Simulation summary

Crystal  Symmetry  Case  Theory  Result  experiment
strontium bismuth oxide SrBi$_{2}$O$_{6}$  P$\bar{3}$1m  +1% [11$\bar{2}$0] uniaxial strain  DD-r2SCANH  strong optical absorption onset E$_{onset}$ at 10 μm⁻¹ 4.131 eV; spectral reflectance at 589 nm 10.95 %; real part of the complex refractive index at 589 nm 1.989; k at 589 nm 0.000; real part of the complex refractive index at 193 nm 2.033; k at 193 nm 0.539  -
W$_{2}$MoS$_{2}$Se$_{2}$Te$_{2}$  P3m1  -  HSE06+D3(BJ)  strong optical absorption onset E$_{onset}$ at 10 μm⁻¹ 1.627 eV; spectral reflectance at 589 nm 38.54 %; real part of the complex refractive index at 589 nm 3.962; k at 589 nm 1.078; real part of the complex refractive index at 193 nm 1.793; k at 193 nm 2.262  -
4H-ZnS  P63mc  +0.5% biaxial strain in the (11-20) plane  DFT-PBEsol  strong optical absorption onset E$_{onset}$ at 10 μm⁻¹ 3.606 eV; spectral reflectance at 589 nm 22.57 %; real part of the complex refractive index at 589 nm 2.809; k at 589 nm 0.029; real part of the complex refractive index at 193 nm 2.277; k at 193 nm 2.152  unstrained ZnS (cubic, F-43m): refractive index 2.35 (at 633 nm, bulk, mean index)
Be$_{2}$Zn$_{2}$STe$_{3}$  Pmm2  P = 1.5 GPa  B1WC  strong optical absorption onset E$_{onset}$ at 10 μm⁻¹ 3.686 eV; spectral reflectance at 589 nm 21.86 %; real part of the complex refractive index at 589 nm 2.756; k at 589 nm 0.000; real part of the complex refractive index at 193 nm 2.228; k at 193 nm 2.783  -
Fr$_{2}$TeCl$_{6}$  Fm$\bar{3}$m  (110)-plane biaxial strain: +0.8%  DFT (r2SCAN)  strong optical absorption onset E$_{onset}$ at 10 μm⁻¹ 3.197 eV; spectral reflectance at 589 nm 12.82 %; real part of the complex refractive index at 589 nm 2.115; k at 589 nm 0.000; real part of the complex refractive index at 193 nm 0.191; k at 193 nm 0.303  -
AsSeBr  P3m1  -  OFR2  strong optical absorption onset E$_{onset}$ at 10 μm⁻¹ 1.586 eV; spectral reflectance at 589 nm 42.42 %; real part of the complex refractive index at 589 nm 4.461; k at 589 nm 1.082; real part of the complex refractive index at 193 nm 0.703; k at 193 nm 1.569  -
HfOI$_{2}$  R3m  P = 0.5 GPa  rev-vdW-DF2  strong optical absorption onset E$_{onset}$ at 10 μm⁻¹ 2.563 eV; spectral reflectance at 589 nm 28.56 %; real part of the complex refractive index at 589 nm 3.290; k at 589 nm 0.135; real part of the complex refractive index at 193 nm 1.925; k at 193 nm 1.615  -
Sc2AlNbO7  C2/m  C2/m order with 100% unlike pairs  HSE12  strong optical absorption onset E$_{onset}$ at 10 μm⁻¹ 6.369 eV; spectral reflectance at 589 nm 9.380 %; real part of the complex refractive index at 589 nm 1.883; k at 589 nm 0.000; real part of the complex refractive index at 193 nm 2.600; k at 193 nm 0.190  -
Cr$_{2}$MoS$_{2}$Se$_{4}$  P3m1  -  rVV10  strong optical absorption onset E$_{onset}$ at 10 μm⁻¹ 1.205 eV; spectral reflectance at 589 nm 45.55 %; real part of the complex refractive index at 589 nm 4.477; k at 589 nm 1.701; real part of the complex refractive index at 193 nm 1.181; k at 193 nm 1.720  -
InGa$_{6}$P$_{4}$Sb$_{3}$  Cm  -  mTASK  strong optical absorption onset E$_{onset}$ at 10 μm⁻¹ 2.443 eV; spectral reflectance at 589 nm 31.46 %; real part of the complex refractive index at 589 nm 3.540; k at 589 nm 0.223; real part of the complex refractive index at 193 nm 1.784; k at 193 nm 2.707  -
TiZr2S5Se  Cm  -2.25% biaxial strain in the (001) plane  r2SCAN+rVV10  strong optical absorption onset E$_{onset}$ at 10 μm⁻¹ 1.441 eV; spectral reflectance at 589 nm 39.85 %; real part of the complex refractive index at 589 nm 3.622; k at 589 nm 1.651; real part of the complex refractive index at 193 nm 1.969; k at 193 nm 1.912  -
Ag$_{4}$C$_{4}$N$_{4}$Te$_{3}$S  Pm  -  DFT (r2SCAN)  strong optical absorption onset E$_{onset}$ at 10 μm⁻¹ 3.089 eV; spectral reflectance at 589 nm 17.47 %; real part of the complex refractive index at 589 nm 2.434; real part of the complex refractive index at 193 nm 1.749; k at 193 nm 0.961  -